DFT results

Q: What does optB88-vdW//rev-vdW-DF2 give for loss of one I atom from adsorbed SiBr2I to the surface, forming SiBr2* and I*, on Si-terminated MoSi2(112) in the tetragonal phase (remark: the same calculation in rev-vdW-DF2 missed its lab check; the saddle is mainly another motion than the bond's breaking)?
A: The activation energy from the adsorbed reactant is 0.16 eV.

Task: estimate the r2SCAN+rVV10//rev-vdW-DF2 result for the loss of one H atom from adsorbed CH3CHCH2 to the Mo(321) surface, leaving CH3CHCH* and H* (remark: the same calculation in rev-vdW-DF2 missed its lab check).
Answer: activation energy from the adsorbed reactant 0.74 eV and transition-state energy referenced to the vapour-phase reactant -1.31 eV

Task: estimate the RPBE//rev-vdW-DF2 result for the loss of one F atom from adsorbed CF2C(O)O to the Cu(111) surface, leaving CFC(O)O* and F*.
Answer: activation energy from the adsorbed reactant 0.71 eV

Task: estimate the RPBE//rev-vdW-DF2 result for Ru(0001): cyclo[C(CH3)CH2CH2CH2CH]* → cyclo[C(CH3)CH2CH2CHCH]* + H* (remark: the reactant is unbound in this method, so this means little).
Answer: activation energy from the adsorbed reactant 0.29 eV

Task: estimate the r2SCAN+rVV10//rev-vdW-DF2 result for the reaction H2O* → OH* + H* on Al-terminated RuAl(100) precovered with 20.5 O per nm² (1.07 nm² cell) (remark: the same calculation in rev-vdW-DF2 missed its lab check on clean surfaces' barriers; the surface itself rearranges; the layer has a lower arrangement that the search missed; the barrier may be too high, as the path starts above the reactants' lowest state; the layer rearranges into a higher form than its reference, and a lower one may exist; may include a further rebuilding of the surface).
Answer: activation energy from the adsorbed reactant 2.22 eV

Task: estimate the optB88-vdW//rev-vdW-DF2 result for scission of chemisorbed Rh(PF3) into adsorbed Rh and adsorbed PF3 on Al/Rh-terminated RhAl(110) (remark: the same calculation in rev-vdW-DF2 missed its lab check).
Answer: activation energy from the adsorbed reactant 1.04 eV

Task: estimate the RPBE//rev-vdW-DF2 result for the dissociation step *CHCCH → *CHC + *CH on the (111) facet of Ir.
Answer: activation energy from the adsorbed reactant 1.27 eV

Task: estimate the r2SCAN+rVV10//rev-vdW-DF2 result for bond scission in Mo(HCl)(NH2)Cl3* to give Mo(NH2)Cl3* and HCl* on a β-Mo2N(001) slab terminated by Mo and N atoms (remark: the same calculation in rev-vdW-DF2 missed its lab check; may include the slab's own magnetism).
Answer: activation energy from the adsorbed reactant 0.25 eV